- AlB2-type niobium diboride (P6/mmm): DFT-PBEsol phonon-limited resistivity at 300 K 8.6 μΩ cm; vs lab value: resistivity 12 μΩ cm (C32, hexagonal)
- Ni$_3$PtSi$_4$ (P2$_1$/m): DFT-r2SCAN phonon-limited resistivity at 300 K 16.6 μΩ cm